sinhalite (MgAlBO4)
functional: DFT-r2SCAN
electron Fröhlich coupling constant: 1.88
polaronic binding energy of a conduction electron: 190 meV
e⁻ polaron eff. mass: 0.67 m₀
hole Fröhlich coupling constant: 5.78
effective LO phonon energy ħω_LO: 98 meV

orthorhombic BaGeSe2 (space group #26)
functional: r2SCAN+rVV10 and r2SCAN
electron Fröhlich coupling constant: 1.18
polaronic binding energy of a conduction electron: 24 meV
e⁻ polaron eff. mass: 0.61 m₀
hole Fröhlich coupling constant: 1.46
hole polaron binding energy: 30 meV
polaron-renormalized hole effective mass: 1.0 m₀

tetragonal Zr3Ni4Bi2Sb2 (space group #121)
functional: DFT-r2SCAN
electron Fröhlich coupling constant: 0.209
polaronic binding energy of a conduction electron: 6.0 meV
e⁻ polaron eff. mass: 0.92 m₀
hole Fröhlich coupling constant: 0.232
hole polaron binding energy: 6.7 meV
effective LO phonon energy ħω_LO: 29 meV

monoclinic Cs3VO(CO3)(O2)2 (space group #8)
functional: DFT-r2SCAN
electron Fröhlich coupling constant: 13.4
hole Fröhlich coupling constant: 27.1
effective LO phonon energy ħω_LO: 24 meV

monoclinic Na(CH4ON2)Cl·H2O (space group #5)
functional: r2SCAN+rVV10 and r2SCAN
electron Fröhlich coupling constant: 2.71
polaronic binding energy of a conduction electron: 141 meV
e⁻ polaron eff. mass: 0.99 m₀
hole Fröhlich coupling constant: 9.76
effective LO phonon energy ħω_LO: 50 meV

pyrochlore cadmium pyrotantalate
functional: DFT-r2SCAN
electron Fröhlich coupling constant: 1.58
polaronic binding energy of a conduction electron: 112 meV
e⁻ polaron eff. mass: 0.47 m₀
effective LO phonon energy ħω_LO: 70 meV

Cs2NaInF6 (space group Fm-3m)
functional: DFT-r2SCAN
electron Fröhlich coupling constant: 4.32
polaronic binding energy of a conduction electron: 165 meV
e⁻ polaron eff. mass: 1.6 m₀
effective LO phonon energy ħω_LO: 36 meV

BaCuSF (space group P4/nmm)
functional: DFT-r2SCAN
electron Fröhlich coupling constant: 1.91
polaronic binding energy of a conduction electron: 65 meV
e⁻ polaron eff. mass: 0.73 m₀
effective LO phonon energy ħω_LO: 33 meV